First-principles data

Task: estimate the GLLB-SC result for ZnCdMgSe3 (space group P63mc) (P = 6 GPa).
Answer: harmonic average of the effective mass of holes over crystal directions 0.530 m_0

Q: What does vdW-DF-cx give for CuAu3Sc4 (space group P4/mmm)?
A: The density of states within about 0.2 eV of the Fermi energy is 0.748 states/eV per atom.

Task: estimate the TM result for NiCoTi2Si2 (space group R3m) (biaxially strained by +1% in the (0001) plane) (remark: doubtful: the average over energy may be far from the value at the Fermi level itself, and can even change the other way).
Answer: density of states within about 0.2 eV of the Fermi energy 0.668 states/eV per atom

Q: What does GW (G0W0@r2SCAN) give for Sc2CF2 (space group R-3m)?
A: The computed direct band gap is 2.686 eV.